Simulation summary

Q: What does r²SCAN give for Lu7SnW11SbO48 (P1)?
A: The net magnetization is 0.00 μB/atom.

Q: What does r²SCANh give for La12AgTa3O28 (P2/m)?
A: The net magnetization is 0.00 μB/atom.

Task: estimate the PBEsol result for HfCu (P4/nmm).
Answer: net magnetization 0.00 μB/atom

Q: What does r²SCAN give for ditungsten trinitride (W2N3) (P6322)?
A: The net magnetization is 0.00 μB/atom.

Q: What does r²SCAN give for Pt3Sn2 (Ibam)?
A: The net magnetization is 0.00 μB/atom.

Task: estimate the r²SCAN result for HgAl2SiO6 (P21/c).
Answer: net magnetization 0.00 μB/atom

Q: What does r²SCANh give for Hf16Ti7IrO47F (Amm2)?
A: The net magnetization is 0.00 μB/atom.

Task: estimate the HSE06 result for ZnBeSiO4 (R3).
Answer: net magnetization 0.00 μB/atom

Task: estimate the r²SCAN+rVV10 result for sillenite Bi12AlO20.
Answer: net magnetization 0.00 μB/atom

Q: What does r²SCAN give for Li2Ti7N8 (P-3m1)?
A: The net magnetization is 0.00 μB/atom.

Q: What does r²SCAN+rVV10 give for BaSnN2 (P212121)?
A: The net magnetization is 0.00 μB/atom.

Task: estimate the r²SCANh result for AuTi15O32 (C2/m) (remark: the magnetic order is undecided).
Answer: net magnetization 0.02 μB/atom

Q: What does r²SCAN give for ordered Hf0.5Ti0.5Ga2 (I-4m2)?
A: The net magnetization is 0.00 μB/atom.

Q: What does r²SCAN+rVV10 give for Ba3SnSi3Se (Cc)?
A: The net magnetization is 0.00 μB/atom.

Q: What does HSE06 give for Cs5Ti4O6F9 (P63/mmc)?
A: The net magnetization is 0.00 μB/atom.

Q: What does r²SCAN give for Ti(SO4)(OH)2 (P-1)?
A: The net magnetization is 0.00 μB/atom.